When H4SnNCl3 (R3) (under 1.5 GPa pressure) is calculated with rVV10, the lowest optical-branch frequency at the BZ center (negative for an imaginary mode) is 62.00 cm^-1.
We ran GFN1-xTB (tight binding) on Si (Ia-3) (at 8 GPa) and found that its lowest optical-branch frequency at the BZ center (negative for an imaginary mode) is 125.1 cm^-1.
We ran PET-OMAD-S (machine-learned potential) on SiO2 (Pna21) and found that its lowest optical-branch frequency at the BZ center (negative for an imaginary mode) is 94.40 cm^-1.
We ran hybrid DFT (HSE06) on Al2Fe2La2C (C2/m) (+1.6% equibiaxial strain in (001), other strain components zero) and found that its lowest optical-branch frequency at the BZ center (negative for an imaginary mode) is 103.8 cm^-1.
We ran PET-MAD-S 1.6 (machine-learned potential) on SnSrNaK (F-43m) and found that its lowest optical-branch frequency at the BZ center (negative for an imaginary mode) is 90.56 cm^-1, its isotropic average of the lattice thermal conductivity tensor at 300 K is 0.872 W m-1 K-1 and its mean phonon thermal conductivity κph at 300 K, excluding phonon-isotope scattering is 0.874 W m-1 K-1.
When Ni4Hf (I4/m) is calculated with MACE-MPA-0 (machine-learned potential), the lowest optical-branch frequency at the BZ center (negative for an imaginary mode) is 111.0 cm^-1.
When La2Ge2Se (R-3m) is calculated with DFT (r2SCAN), the lowest optical-branch frequency at the BZ center (negative for an imaginary mode) is 87.34 cm^-1.
We ran BEEF-vdW on YNiRh (P-6m2) and found that its lowest optical-branch frequency at the BZ center (negative for an imaginary mode) is 126.2 cm^-1.